Calculated properties

KCaBr3 (space group Cmcm) ((001) in-plane biaxial strain of -0.75%) was studied in r²SCAN, where its energy relative to the unstrained structure equals 0.450 meV per atom and its mean in-plane normal stress in the tension-positive convention equals -0.301 GPa.